Computed values

Crystal, Symmetry, Case, Method, Remark, Workfunction [eV], measured
Pt4PdZn5, #123, "(110) slab, 8.0 Å film", MS0, -, 4.69, -
ZrV2Te6, -, "P substituting for Te (next to 2 V and 1 Zr) in a sheet, 1 in 18", r2SCAN meta-GGA, -, 5.25, -
Heusler MgNi2Sb, -, "(110) slab, 10.8 Å film", HSE06 hybrid DFT, -, 4.10, -
Cu2SnS3, #44, "(010) slab, 11.4 Å film", DFT (PBEsol), -, 4.76, -
In2AlF6, #12, "(010) slab, 3.6 Å film", HSE06 hybrid DFT, doubtful, 5.61, -
Sc5MnCu4, #123, "(110) slab, 9.0 Å film", HISS, -, 3.52, -
TiNbMo4Ru2, #166, "(11-20) slab, 6.6 Å film", DFT (PBEsol), -, 4.68, -
BaPt4Al4, -, "thin (101)-oriented layer, about 8 Å thick (on the ordered crystal's own axes)", BEEF-vdW, -, 4.39, -
SrCaAg, #107, "(100) slab, 7.6 Å film", DFT (PBEsol), "doubtful: the cells may differ in a second way, such as a distortion that only some of them made, so their differences needn't come from the stated change", 2.87, -
Cu3Ge, #139, "(100) slab, 3.7 Å film", HISS, -, 4.39, "Cu3Ge (ε1, orthorhombic, Pmmn): work function 4.47 eV (film, epitaxial on c-plane sapphire, average, calibrated against HOPG, KPFM)"
La2HfZrPt2, Ibam, "(001) surface, 7.0 Å film", r2SCAN+SOC, -, 3.07, -
Zr2TaSi2, #127, "(100) slab, 6.8 Å film", vdW-DF-C09, -, 3.42, -